zinc-blende GaAs (F-43m), Se on As's site next to Si on As's site, charge 0, Cs symmetry by r²SCAN → mean distance from Si to 4 Ga neighbours (for the defect's Si, 64-site cell, one k-point) 2.370 Å, net spin moment 0 μB
borosilicate glass with four B for every 15 Si, containing one interstitial Ca atom, q = +1, EF = Eg/2 above the VBM, average of the lowest-energy sites of all cells by r2SCAN+rVV10 on r2SCAN geometries (remark: not checked against measurements; the glass is a bond-switching model; charge or spin leaves the guest in some cells) → solution energy (against bulk Ca) -0.85 eV, solution energy (against a free Ca atom) -3.09 eV
amorphous HfO2 film on amorphous SiO2, O atom (bonded to 1 Si at 1.62 Å and 1 Hf at 1.96 Å with an angle of 141°; 3.8 Å from the defect's centre; 0.7 Å into the amorphous SiO2 from the interface) at interstitial O (charge -2; 1.1 Å into the amorphous HfO2 from the interface) in a stack by r2SCAN ΔSCF on HSE06 geometries (remark: atoms' shifts narrowly missed their lab check; one small model of the interface) → core-level O 1s binding-energy shift (relative to the same atom without the defect) -0.58 eV
amorphous phase of In-Ga-Zn-O with 1:3:2 cation stoichiometry, O atom (bonded to 2 Ga and 1 Zn; 3.66 Å from the defect) at an O vacancy holding two H (charge +2; as one H on metal and a hydroxyl; the missing O was bonded to 2 Ga and 2 Zn; nearest metals Zn at 1.5 Å, Ga at 1.9 Å, Zn at 2.2 Å, Ga at 2.3 Å and Ga at 3.3 Å) by r²SCAN (remark: such values missed their lab check; a learned potential made the glass) → quadrupole coupling C_Q of ¹⁷O 4.58 MHz, field-gradient asymmetry η 0.30
aqueous-phase oxidation of Si(GeH3)3-GeH3 (a model cluster for SiGe) with H2SO5 at the Si-Ge bond, one-step oxidation by 1 molar preassociated etchant with 3 added explicit waters by LC-ωPBE-D3(BJ)/SMD//B3LYP-D4 (remark: this method missed its lab check) → Gibbs energy of the reactant complex relative to the separated reactants (25 °C) 30.9 kJ/mol, Gibbs energy of the transition state relative to the separated reactants (Si-O forms, Ge-O forms, Si-Ge breaks, O-O breaks and 2 H transfers, 25 °C) 160.4 kJ/mol, Gibbs energy of the product complex relative to the separated reactants (25 °C) -393.1 kJ/mol
reaction Rh(CH2CHCHCH2)(Cp)* → Rh(cyclo[CCHCHCHCH])(CH2CHCHCH2)* + H* on Rh(100) by harmonic transition-state theory on optB88-vdW//rev-vdW-DF2 (remark: the same calculation in rev-vdW-DF2 missed its lab check on barriers; an adsorbate's ring lies on the surface, and has nearly left its metal; it probably has a faster way to split) → log10 of the forward rate constant in s⁻¹ (200 °C) 8.1, log10 of the forward rate constant in s⁻¹ (300 °C) 8.9, log10 of the forward rate constant in s⁻¹ (400 °C) 9.5, log10 of the backward rate constant in s⁻¹ (300 °C, per site at unit coverages) 1.7
elementary step CN* → C* + N* on RuAl(110) (Al/Ru-terminated) by RPBE//rev-vdW-DF2 (remark: not checked against measurements) → reaction energy (each species adsorbed separately) -0.47 eV
added nitrogen atom in amorphous Ta50Si20N30, in one cell, at the highest saddle of the easiest endless path, with nearby atoms Si 1.69, Ta 1.98, Ta 2.05 Å away by r²SCAN (remark: a learned potential made the glass) → Bader charge of N -1.80 e, rough partial volume of N 9.3 Å³, largest displacement of a host atom (one of Si) 0.59 Å
uncoated wurtzite-phase ZnO (10-10), ordered monolayer of the thiol C6HF5S (R-SH → RS* + H*, R = pentafluorophenyl, H* on a surface anion), packing density 3.98 molecules/nm², 2 per supercell by rev-vdW-DF2 (remark: this kind of calculation missed its lab check) → monolayer thickness (from the uncoated surface's top atom to the molecules', not counting H) 7.0 Å
SiO2(101) (α-cristobalite, single SiOH: 4.9 nm⁻²), C atom (in C12H34HfN4; bonded to 3 H and N; C-N 1.45 Å) of reacted Hf(NEtMe)4 (turned into C12H34HfN4 (with H2 from the slab, on O)), surface concentration Γ = 0.61 nm⁻² by PBEsol ΔSCF on r2SCAN+rVV10 geometries (remark: not checked against measurements; other products may be lower) → core-level C 1s binding-energy shift (relative to C bonded to 3 H and N in gaseous Hf(NEtMe)4, a mean over 4 such atoms) 1.27 eV
fourth intermediate in the aqueous cleavage of the Si-O bond of SiF3-OGa(OH)2(H2O) (a cluster model of a silicate of Ga) by HF2⁻, 3 further explicit waters, etchant at 1 mol/L, associative path; at this point: adduct by ωB97M-V/SMD//B3LYP-D4 → Si-O Wiberg bond order (bond to the leaving group) 0.24, intrinsic atomic orbital charge on the central Si 2.03 e, intrinsic atomic orbital charge on the leaving O -0.68 e
amorphous-phase Al2O3, one triplet O2 molecule, site of lowest insertion energy in one supercell, nearest atom of the unperturbed glass 2.36 Å from its center, tightest contact O–Al 2.37 Å, thermal motion neglected by r2SCAN+rVV10 (remark: a learned potential made the glass; the search can miss sites where the gas takes an electron or reacts) → Bader charge of the molecule -0.15 e, share of the free molecule's spin that stays on it 0.94, bond length in the molecule 1.226 Å, largest displacement of an atom of the glass 0.18 Å, strain energy of the glass 0.17 eV